Calculated properties

Crystal, Functional, Remark, E(substitutional As) − E(most stable As state there) [eV], Energy of the As_Rh–v_Rh pair above the most favourable As configuration there [eV], ΔE of the As interstitial or interstitialcy vs. the most stable As configuration there [eV]
grain boundary diffusion of As along the Σ5 (310)[001] symmetric tilt grain boundary in fcc Rh, RPBE, the same calculation in r2SCAN missed its lab check, 0.00, 0.87, 0.28